First-principles data

Al5Ni, (110)-oriented film, approx. thickness 8 Å, Ti instead of the outermost Al by MS-B86bl (remark: doubtful) -> work function 3.99 eV